Al3.5Rh0.5C3 (space group R-3m, #166), randomly mixed alloy; r²SCAN (remark: Its Rh was calculated without spin, though such an ion may have a moment. In our three tests the state with spin was the lower, so these values may be a wrong state's); ⟨dNN(Al–C)⟩: 2.06 Å; ⟨dNN(Rh–C)⟩: 2.20 Å
TixZn1−xNiSb (x = 0.5) (space group F-43m, #216), randomly mixed alloy; r²SCAN; ⟨dNN(Ti–Ni)⟩: 2.53 Å; ⟨dNN(Zn–Ni)⟩: 2.59 Å
Lu0.7Sc1.3Si2O7 (space group C2/m), random alloy; r²SCAN; ⟨dNN(Lu–O)⟩: 2.22 Å; ⟨dNN(Sc–O)⟩: 2.13 Å
ZnxMg1−xTiO3 (x = 0.625) (space group R-3, #148), randomly mixed alloy; r²SCAN; ⟨dNN(Zn–O)⟩: 2.12 Å; ⟨dNN(Mg–O)⟩: 2.10 Å
AgIn0.125Ga0.875Se2 (space group I-42d), random alloy; r²SCAN+rVV10; ⟨dNN(In–Se)⟩: 2.58 Å; ⟨dNN(Ga–Se)⟩: 2.41 Å
AgGaxAl1−xO2 (x = 0.9) (space group R-3m, #166), randomly mixed alloy; r²SCAN; ⟨dNN(Ga–O)⟩: 1.99 Å; ⟨dNN(Al–O)⟩: 1.93 Å
Ni0.875Cu0.125O (space group Fm-3m), random alloy; r²SCAN+U; ⟨dNN(Ni–O)⟩: 2.09 Å; ⟨dNN(Cu–O)⟩: 2.11 Å
SixTa1−xC (x = 0.967) (space group F-43m, #216), randomly mixed alloy; r²SCAN; ⟨dNN(Si–C)⟩: 1.89 Å; ⟨dNN(Ta–C)⟩: 2.03 Å
YxSc1−xVO4 (x = 0.75) (space group I41/a, #88), randomly mixed alloy; r²SCAN; ⟨dNN(Y–O)⟩: 2.36 Å; ⟨dNN(Sc–O)⟩: 2.27 Å
ScxMg1−xS (x = 0.733) (space group Fm-3m, #225), randomly mixed alloy; r²SCAN; ⟨dNN(Sc–S)⟩: 2.62 Å; ⟨dNN(Mg–S)⟩: 2.58 Å
YV0.75Cr0.25O3 (space group Pnma), random alloy; r²SCAN+U; ⟨dNN(V–O)⟩: 2.02 Å; ⟨dNN(Cr–O)⟩: 2.00 Å
GaSb1−xAsx (x = 0.111) (space group F-43m, #216), randomly mixed alloy; r²SCAN+rVV10; ⟨dNN(Ga–Sb)⟩: 2.64 Å; ⟨dNN(Ga–As)⟩: 2.49 Å
Ag1−xPtx (x = 0.254) (space group Fm-3m, #225), randomly mixed alloy; r²SCAN; mean nearest-neighbour Ag–Ag distance: 2.87 Å; ⟨dNN(Ag–Pt)⟩: 2.86 Å; mean nearest-neighbour Pt–Pt distance: 2.81 Å
Zr0.975Ge0.025O2 (space group P21/c), random alloy; r²SCAN; ⟨dNN(Zr–O)⟩: 2.16 Å; ⟨dNN(Ge–O)⟩: 2.09 Å
Zn2MoO4(Se0.7Te0.3O3) (space group P21), random alloy; r²SCAN; ⟨dNN(Se–O)⟩: 1.72 Å; ⟨dNN(Te–O)⟩: 1.89 Å
Ni0.5Rh0.5Al (space group Pm-3m), random alloy; r²SCAN; ⟨dNN(Ni–Al)⟩: 2.52 Å; ⟨dNN(Rh–Al)⟩: 2.56 Å
LuVxMn1−xO3 (x = 0.25) (space group Pnma, #62), randomly mixed alloy; r²SCAN+U; ⟨dNN(V–O)⟩: 2.01 Å; ⟨dNN(Mn–O)⟩: 2.02 Å
LaxY1−xVO3 (x = 0.25) (space group P21/c, #14), randomly mixed alloy; r²SCAN+U; ⟨dNN(La–O)⟩: 2.54 Å; ⟨dNN(Y–O)⟩: 2.44 Å
Cd0.75Ag0.25S (space group P63mc), random alloy; r²SCAN+rVV10; ⟨dNN(Cd–S)⟩: 2.52 Å; ⟨dNN(Ag–S)⟩: 2.47 Å
Ti2Ga0.25Ge0.75C (space group P63/mmc, #194), randomly mixed alloy; r²SCAN; ⟨dNN(Ti–Ga)⟩: 2.76 Å; ⟨dNN(Ti–Ge)⟩: 2.75 Å; mean nearest-neighbour Ga–Ga distance: 3.04 Å; ⟨dNN(Ga–Ge)⟩: 3.06 Å; mean nearest-neighbour Ge–Ge distance: 3.10 Å
CaNixFe1−xSi2O6 (x = 0.75) (space group C2/c, #15), randomly mixed alloy; r²SCAN+U; ⟨dNN(Ni–O)⟩: 2.08 Å; ⟨dNN(Fe–O)⟩: 2.12 Å
SrWxMo1−xO4 (x = 0.75) (space group I41/a, #88), randomly mixed alloy; r²SCAN; ⟨dNN(W–O)⟩: 1.79 Å; ⟨dNN(Mo–O)⟩: 1.77 Å
HgxMg1−xS (x = 0.491) (space group F-43m, #216), randomly mixed alloy; r²SCAN+rVV10; ⟨dNN(Hg–S)⟩: 2.55 Å; ⟨dNN(Mg–S)⟩: 2.44 Å
Bi1.25Cr0.75Te3 (space group R-3m), random alloy; r²SCAN+rVV10; ⟨dNN(Bi–Te)⟩: 3.14 Å; ⟨dNN(Cr–Te)⟩: 2.82 Å